Calculated properties

HfTa2Ge6 (C222), (001) surface, 6.8 Å film
functional: r2SCAN
mean distance to the nearest neighbour: 2.652 Å
distance between the film's outermost nuclei: 4.972 Å
shortest distance between two atoms: 2.567 Å

BiSbS<sub>3</sub> (R3m), atomically thin sheet, 1-layer
functional: PBE+D3(BJ)
mean distance to the nearest neighbour: 2.734 Å
height between the outermost atoms: 6.578 Å
lattice constant a: 3.935 Å